Mn3Ni12Ga in P4/mmm by r²SCAN → plasma frequency 4.33 eV, rms Fermi velocity 4.28 ×10⁵ m/s, resistivity times mean free path 13.2 ×10⁻¹⁶ Ω m², lowest plasma frequency 3.84 eV, highest plasma frequency 4.56 eV, resistivity times mean free path along best axis 11.3 ×10⁻¹⁶ Ω m²